Simulation summary

CrMn3Te4 (P-3m1)
functional: r²SCAN
colour CIELAB (L*): 68
colour CIELAB (a*): 0.00
colour CIELAB (b*): -2
colour CIELAB (C*): 2

CrIrTaTi (F-43m)
functional: r²SCAN
colour CIELAB (L*): 83
colour CIELAB (a*): 2
colour CIELAB (b*): 1
colour CIELAB (C*): 2

Y2PtSi (P21/m)
functional: r²SCAN
colour CIELAB (L*): 77
colour CIELAB (a*): 0.00
colour CIELAB (b*): 10
colour CIELAB (C*): 10

PtRh2Zn3 (P4/mmm)
functional: r²SCAN
colour CIELAB (L*): 79
colour CIELAB (a*): -1
colour CIELAB (b*): 2
colour CIELAB (C*): 2

Al3Ca (R-3m)
functional: r²SCAN
colour CIELAB (L*): 85
colour CIELAB (a*): 1
colour CIELAB (b*): 1
colour CIELAB (C*): 1

AlAu2Cu (I-4m2)
functional: r²SCAN
colour CIELAB (L*): 84
colour CIELAB (a*): 2
colour CIELAB (b*): 6
colour CIELAB (C*): 7

FePTa (Pnma)
functional: r²SCAN
colour CIELAB (L*): 79
colour CIELAB (a*): 2
colour CIELAB (b*): 2
colour CIELAB (C*): 3

CuMg6Pd5 (Immm)
functional: r²SCAN
colour CIELAB (L*): 85
colour CIELAB (a*): 2
colour CIELAB (b*): 14
colour CIELAB (C*): 14

BiZr2 (I4/mmm)
functional: r²SCAN
colour CIELAB (L*): 73
colour CIELAB (a*): 3
colour CIELAB (b*): 5
colour CIELAB (C*): 6

Au2NiSc4Zn (R-3m)
functional: r²SCAN
colour CIELAB (L*): 69
colour CIELAB (a*): 2
colour CIELAB (b*): 2
colour CIELAB (C*): 3

Au3Cu2Zn2 (C2/m)
functional: r²SCAN
colour CIELAB (L*): 88
colour CIELAB (a*): 3
colour CIELAB (b*): 12
colour CIELAB (C*): 12

Cu3IrZr4 (R-3m)
functional: r²SCAN
colour CIELAB (L*): 77
colour CIELAB (a*): 3
colour CIELAB (b*): 10
colour CIELAB (C*): 10